According to r2SCAN meta-GGA, Na2Zn3F8 (space group C2/m) has a volume per atom of 12.9 Å^3/atom.
At the r2SCAN+rVV10, against HSE06's band edges level, a B-for-C substitution in RuC4O4 (ruthenium tetracarbonyl) (space group Ibam, No. 72) shows a deepest defect transition level, from the nearer of the VBM and CBM of 1.02 eV and a dopant acceptor level above the VBM of 1.02 eV.
At the r2SCAN+rVV10 level, a cubic perovskite barium metatitanate(211) slab shows an ionisation energy of 6.23 eV.
According to r2SCAN meta-GGA, Sr2NiScPO3 (space group P4/nmm, No. 129) has a formation enthalpy of -2.62 eV per atom.
According to r2SCAN meta-GGA, a neutral Hg vacancy in HgSnS3 (space group P21/m, No. 11) (Hg-rich) has a defect formation enthalpy ΔHf of 2.00 eV.
At the the study of adsorption in HSE06+D4 (starting from r2SCAN's structures) level, a K2CuP(100) slab (space group Cmcm, No. 63) (remark: at this coverage) shows an energy change on hydrogen adsorption using the HSE06 hybrid functional with Grimme's D4 dispersion of -0.03 eV.
At the r2SCAN+rVV10 level, (H3O)4HfNbF12 (space group P-1) shows a volume per atom of 10.0 Å^3/atom.
According to r2SCAN meta-GGA, Ba2MgAsP (space group C2/m, No. 12) has a density ρ of 4.32 g/cm3, an energy relative to competing phases of 0 meV per atom and an E_coh of 3.64 eV per atom.
At the r2SCAN+U level, a PbNi7Ta16O48(001) slab (space group P-1, No. 2) shows a surface energy γ of 1.06 J m⁻².
At the r2SCAN meta-GGA level, LaMgPd (space group P-62m, No. 189) shows a magnetization M of 0.00 Bohr magnetons per atom.
According to r2SCAN meta-GGA, V48ON30 (space group R-3, No. 148) (no spin) has a formation enthalpy of -1.15 eV per atom.
According to r2SCAN+rVV10, TaWO5 (space group C2/c, No. 15) has a largest site-resolved magnetic moment of 0.37 μB, a volume magnetization μ0M of 0.00 T and a lowest energy among non-FM spin configurations, referenced to FM of -26 meV per magnetic atom.
According to RPBE, a MnNb4S8(0001) slab (space group P63/mmc, No. 194) has a DFT-RPBE adsorption energy Ead of molecularly adsorbed CO2 of -0.24 eV.
According to r2SCAN meta-GGA, CrTiVTe4 (space group Cm, No. 8) has a calculated band-gap energy of 0.00 eV.
According to HSE06 hybrid DFT, Ag5BiO4 (space group P21/c, No. 14) has a formation enthalpy of -0.32 eV per atom.
At the r2SCAN meta-GGA level, a neutral O vacancy in CaAl2O4 (calcium monoaluminate) (space group P21, No. 4) shows a change in total cell magnetization due to one vacancy of 0.00 μB.